First-principles data

HSE06 run on AlNbO4 (Cmcm) finished: calculated band gap = 5.3 eV
HSE06 run on LiAgSc₂Se₄ (I4̄) finished: calculated band gap = 2.8 eV
r2SCAN run on TiNb₂NiSi₄ (Pm), keeping the TiW₂NiSi₄ lattice finished: calculated band gap = 0.0 eV
v2-sregTM run on Sc₃As₂Se (C2/m), Immm configuration finished: calculated band gap = 0.0 eV
TPSSh run on ordered Cd₀.₅Hg₀.₅S₀.₂₅Te₀.₇₅ (P3m1) finished: calculated band gap = 0.2 eV
r²SCAN+D3(BJ) run on VWS₃Se (R3m), keeping the NbWS₃Se lattice finished: calculated band gap = 0.0 eV
HSE06 run on CaF₂ (P6₃/mmc), pressurized to 8 GPa finished: calculated band gap = 8.6 eV [experimental value: CaF2 (Fm-3m) at ambient pressure: band gap = 12.6 eV]
r2SCAN run on Co₄Ru₅ (I4/mmm), under uniaxial strain of +2% in the [110] direction finished: calculated band gap = 0.0 eV
MN15 run on C₆H₁₂N₂S₄ (P1̄) finished: calculated band gap = 3.1 eV
HSE12 run on NaLi2AcP2 (P-3m1), -1.6% uniaxial strain along [0001] finished: calculated band gap = 1.7 eV
r2SCAN run on CdHfF₆ (P4/mmm), (001) in-plane biaxial strain of -2.25%, no out-of-plane cell relaxation finished: calculated band gap = 0.0 eV
PBEsol run on Ir₃Rh₅ (P4/mmm) finished: calculated band gap = 0.0 eV
r²SCAN0 run on ordered Sn₀.₅Ge₀.₅Se₀.₂₅Te₀.₇₅ (Pm), under uniaxial strain of +1.6% in the [010] direction, other dimensions fixed finished: calculated band gap = 1.6 eV
HSE06 run on W₂O₃I₂Br₂ (P1) finished: calculated band gap = 0.0 eV
TASK run on InSiO₃ (P3̄1m), under uniaxial strain of -2% in the [11̄00] direction finished: calculated band gap = 3.4 eV
DD-r²SCANH run on CaInAlF₆ (P312) finished: calculated band gap = 7.0 eV